PBE predicts that ScSi2NbO8 in I-4m2 (remark: doubtful: it includes the strain energy of another functional's geometry) has an energy of formation of -2.90 eV/atom.

Experiment gives Lu2O3 (Ia-3) a formation enthalpy of -1879 kJ/mol. r2SCAN predicts that Lu2O3 in Ia-3 (remark: doubtful: it includes the strain energy of another functional's geometry) has an energy of formation of -3.89 eV/atom.

rigid-ion Morse (force field) predicts that Mg5ZnO6 in P31m (+2% isotropic strain within the (10-10) plane) has a volume of 12.2 Å³/atom.

r²SCAN+rVV10 predicts that TaNbN2 in C2 (+1% biaxial strain in the (010) plane, other dimensions held) has a density of states within about 0.4 eV of the Fermi level of 0.120 states/eV per atom.

PET-MAD-S 1.6 (machine-learned potential) predicts that InAl2AsSb2 in Cm has a volume of 28.8 Å³/atom.

PBE predicts that orthorhombic perovskite CdSnO3 (under uniaxial strain of +2.25% in the [010] direction) has a hole mass (harmonic mean over directions) of 2.429 m_e, an energy relative to the unstrained cell of 3.361 meV/atom and a uniaxial stress, positive in tension of 3.896 GPa.

PBEsol predicts that V3GeS4O in P-6m2 (remark: doubtful: it includes the strain energy of another functional's geometry) has an energy of formation of -0.60 eV/atom.

PBEsol gives body-centered cubic Au a density of states at the Fermi level of 0.286 states/eV per atom, a mean Fermi velocity of 14.07 10⁵ m/s, an elastic constant C11 of 168.1 GPa, an elastic constant C12 of 178.2 GPa and an elastic constant C44 of 72.51 GPa.